Computed values

* tetragonal AgZrHf2 in P4/mmm, tetragonal: r²SCAN DOS at the Fermi level (SOC included) 0.72 per eV per atom
* Ca5GaAl2 in I4/mcm: r²SCAN enthalpy of formation -0.3 eV/atom
* Ra2CmRuO6 in Fm-3m: HSE06 theoretical energy gap 1.6 eV
* C10H12ClN3O in P-1: r2SCAN+rVV10 C24 -3.7 GPa, C25 0.0 GPa, C26 -3.6 GPa, C34 -5.0 GPa, C35 -8.6 GPa, C36 1.4 GPa
* hexagonal SnGaHf4N2 in P-6m2, hexagonal: r²SCAN real part of the relative permittivity at 633 nm 2.9, imaginary permittivity ε″ at 633 nm 19
* monoclinic IrNa5O6 in C2/m, monoclinic: r²SCAN magnitude of the Ir spin magnetic moment with spin-orbit coupling 0.72 μ_B, total spin moment (SOC included) 1.87 μB per formula unit
* tetragonal Bi2Ba5OTe in P4/mmm, tetragonal: r2SCAN+rVV10 in-plane (ab) hole effective mass 0.21 mₑ, m*_h,∥c 4.5 mₑ
* tetragonal InRhTiMg in P4mm, tetragonal: r²SCAN mean Bader charge on magnesium atoms 1.54 e, mean Bader charge on titanium atoms 1.28 e, mean Bader charge on rhodium atoms -1.92 e, mean Bader charge on indium atoms -0.90 e
* monoclinic Ta2TiMg2O8 in C2/c, monoclinic: HSE06 theoretical energy gap 1.4 eV
* Ba6N3Se in P21/m: r2SCAN+rVV10 V/N 32 Å³ per atom
* orthorhombic Al2MoO10Se2 in Pnma, orthorhombic: HSE06 theoretical direct gap E_g^dir 5.00 eV, theoretical SOC-corrected band gap 5.00 eV
* trigonal Li2MgSe2O6 in P-3, trigonal: r2SCAN+rVV10 enthalpy of formation -1.7 eV/atom
* Dy2Ni3B6 in Cmmm: r²SCAN nearest-neighbour B–B distance 1.74 Å, NN Ni–B separation 2.12 Å, NN Dy–B separation 2.72 Å
* LaTiAlGe2 in I-4m2: r²SCAN La 5d electron count per atom (filled states) 2.3, occupied La 5d band centre relative to E_F -2.49 eV, La 4f electron count per atom (filled states) 0.2, occupied La 4f band centre relative to E_F -1.76 eV, Ti 3d electron count per atom (filled states) 2.9, occupied Ti 3d band centre relative to E_F -1.75 eV
* cubic PuCa3Cs4Cl12 in Im-3m, cubic: r2SCAN+U Cl 3p electron count per atom (filled states) 5.7, chlorine 3p band centre (filled states only, valence band top at zero) -5.79 eV
* tetragonal IrFe2O6 in P42/mnm, tetragonal: HSE06 theoretical energy gap 0.6 eV